With optB86b-vdW, we obtain for AgO4Os (space group I-4, tetragonal) a net magnetization of 0.1 μB/atom.
With PBEsol, we obtain for rutile VO2 (space group P42/mnm) (+2% uniaxial strain along [110]) a net magnetization of 0.3 μB/atom.
With WC, we obtain for CrRu4Ta3 (space group Im-3m, cubic) a net magnetization of 0.5 μB/atom.
With r2SCAN+SOC, we obtain for GaNbNi2 (space group Fm-3m, cubic) (fixed VNi2Ga cell) a net magnetization of 0.0 μB/atom.